1. Sn_Nb in a-NbN, avg. over sites: RPBE on r2SCAN geometries (remark: not checked against measurements; a learned potential made the glass; some hops differ from the host atom's; sites were chosen for an easy hop of the host's atom) E_bind to an adjacent Nb vacancy (> 0 for attraction) 0.33 eV, ΔQ relative to Nb self-diffusion (ΔE_m − E_b, vacancy mechanism, E_b > 0 for attraction) -1.34 eV